{"formula": "H/Si(100)-(2×1) (1 H per dimer atom, then H → Br at 6.8 nm⁻²)", "case": "recoil ejection of Br from the surface, outward normal impulse on an outermost bromine atom bound to 1 surface silicon atom, recoil energy 4.862 eV, one trajectory in a 1.18 nm² simulation cell at 0 K", "xc": "r2SCAN molecular dynamics", "attractive force drawing Br back to the surface after 16.17 fs [eV/Å]": 2.33, "attractive force drawing Br back to the surface after 34.9 fs [eV/Å]": 2.22, "attractive force drawing Br back to the surface after 53.61 fs [eV/Å]": 1.97, "attractive force drawing Br back to the surface after 81.43 fs [eV/Å]": 1.40, "attractive force drawing Br back to the surface after 121.18 fs [eV/Å]": 0.34}